Mg13Ca (Fm-3c); r2SCAN meta-GGA; states at the Fermi level per eV per atom of its element (Ca 3d): 0.60
AcCe3K4Se8 (R-3m); r2SCAN+rVV10; calculated band gap with spin-orbit coupling: 0.91 eV
Ra2CaB2O6 (C2/m); r2SCAN meta-GGA; hole mass (along b): 1.6 m_e; hole mass (at 9° from the normal to the bc plane): 3.5 m_e; hole mass (at 9° from c): 45 m_e
V4CAs2N (P-3m1); r2SCAN meta-GGA; interband ε2 (0.5 eV): 79; interband ε2 (0.75 eV): 48; interband ε2 (1 eV): 44; interband ε2 (1.25 eV): 40; interband ε2 (1.5 eV): 32; interband ε2 (2 eV): 21
Ac2NI2Cl (Ibam); r2SCAN+rVV10; electrons per atom (filled shells, Ac 6d): 1.5; band centre from the valence band top (filled shells, Ac 6d): -2.31 eV; electrons per atom (filled shells, Ac 5f): 0.5; band centre from the valence band top (filled shells, Ac 5f): -2.05 eV; electrons per atom (filled shells, N 2p): 3.8; band centre from the valence band top (filled shells, N 2p): -0.53 eV
Bi2Sc2La2P (I4/mmm); r2SCAN+rVV10; electrons per atom (filled shells, Bi 6s): 1.6; band centre from the Fermi level (filled shells, Bi 6s): -11.23 eV; electrons per atom (filled shells, Bi 6p): 3.8; band centre from the Fermi level (filled shells, Bi 6p): -2.79 eV; electrons per atom (filled shells, P 3p): 3.8; band centre from the Fermi level (filled shells, P 3p): -3.83 eV
InSbTe3 (Pnma); HSE06 hybrid DFT; calculated least direct gap: 1.21 eV; calculated band gap with spin-orbit coupling: 0.79 eV; calculated least direct gap with spin-orbit coupling: 1.07 eV
PuFeCsSe3 (Cmcm); HSE06 hybrid DFT; calculated band gap: 0.7 eV
InLaTe2 (R-3m); r2SCAN+rVV10; mean Bader basin volume (La): 24.0 Å³; mean Bader basin volume (In): 30.7 Å³; mean Bader basin volume (Te): 45.7 Å³
Bi2PdSr4Sb2 (C2/m); r2SCAN+rVV10; states at Fermi level with spin-orbit coupling: 0.10 per eV per atom
SnY3N2 (P6_3/mmc); r2SCAN meta-GGA; width of hyperbolic range: 0.00 eV; mean interband ε2 from 800 to 2500 nm: 24
IrRh6Mn (P4/mmm); r2SCAN meta-GGA; field gradient Vzz (Mn): -0.65 ×10²¹ V/m²; field gradient's asymmetry (Mn): 0.77; quadrupole coupling size (Mn): 5.16 MHz; highest NQR line (Mn): 1.42 MHz
Sc3CSe2 (Immm); r2SCAN meta-GGA; states at the Fermi level: 0.34 per eV per atom
Pt2HfSr (P4/mmm); r2SCAN meta-GGA; absorption of a small sphere in water (400 to 700 nm): 24 μm²/μm³; absorption of a small sphere in water (700 to 1350 nm): 6.1 μm²/μm³
PaGdTe4 (Imm2); r2SCAN+rVV10; mean Bader charge (Gd): 1.66 e; mean Bader charge (Pa): 1.78 e; mean Bader charge (Te): -0.86 e
KPb2LaSe4 (P2/m); r2SCAN+rVV10; volume: 30 Å³/atom
Ca4Si3O9(OH)2 (Ama2); r2SCAN shifted to the HSE06 gap; onset of direct absorption at 1 per μm: 7.05 eV; calculated onset above band gap: 0.45 eV; onset of direct absorption at 10 per μm: 8.02 eV; direct absorption at 589 nm: 0.00 per μm; efficiency of an ideal solar cell 0.5 μm thick by direct absorption: 0.0 %
VPd2Se3 (P2_1/m); r2SCAN+rVV10; electrons per atom (filled shells, Pd 4d): 9.1; band centre from the Fermi level (filled shells, Pd 4d): -3.12 eV; electrons per atom (filled shells, V 3d): 3.8; band centre from the Fermi level (filled shells, V 3d): -2.25 eV; electrons per atom (filled shells, Se 4p): 4.3; band centre from the Fermi level (filled shells, Se 4p): -3.73 eV
Ni2Sb3 (R-3c); r2SCAN meta-GGA; interband ε2 (3 eV): 19; interband ε2 (5 eV): 6.7
La5Bi2O12 (C2/m); r2SCAN meta-GGA; elastic constant (C44): 37.0 GPa; elastic constant (C55): 47.9 GPa; elastic constant (C66): 40.1 GPa; elastic constant (C15): 3.9 GPa; elastic constant (C25): -2.1 GPa; elastic constant (C35): 0.9 GPa
FrSr2Ta3O10 (P4/mmm); r2SCAN meta-GGA; hole mass (in the ab plane): 2.3 m_e; hole mass (along c): 4.2 m_e
Fe2Hf3 (P4/mmm); r2SCAN meta-GGA; largest spin moment within a sphere: 1.26 μB
InNi3Ca3 (Cmcm); r2SCAN meta-GGA; permittivity at 633 nm (ε1): -5.0; permittivity at 633 nm (ε2): 15
Pb2CeMnO6 (C2/m); r2SCAN+U; mean Bader charge (Pb): 1.38 e; mean Bader charge (Ce): 2.34 e; mean Bader charge (Mn): 2.03 e; mean Bader charge (O): -1.19 e